DFT results

## SrAl₂TiO₆ in P4/mmm, on the lattice of SrAl2HfO6
PBE results
average electron effective mass: 0.96 m₀

## Na₄LiH₅ in I4/mmm
PBEsol results
average electron effective mass: 0.55 m₀

## CdZnSeTe in Pmm2
PET-OMat-S (machine-learned potential) results
wavenumber of the lowest-lying optical phonon at the Brillouin zone centre (negative if imaginary): 47.05 1/cm

## NaInI₂O₆ in Pc
PBEsol results
cell parameter a: 5.954 angstrom
b lattice parameter: 11.26 angstrom
unit cell dimension c: 8.745 angstrom
ρ_calc: 3.769 g/cm3
mean nearest-neighbour (NN) spacing: 1.922 angstrom
conventional-cell β: 132.9 °

## PdNi₃Si₄ in Pm
PBEsol results
E_form: -0.56 eV atom⁻¹

## CoAl (cobalt aluminide) in R3̄m, -0.5% biaxial strain in the (0001) plane
LDA results
magnetic moment: 0.61 μB/atom

## B2 AlNi in Pm3̄m
CHGNet 0.3.0 (machine-learned potential) results
B_0: 159 GPa
measured: bulk modulus 166 GPa

## HfGeSi2O8 in C2/m
HSE06@PBE results
theoretical smallest valence-to-conduction band gap at the same k-point: 5.205 eV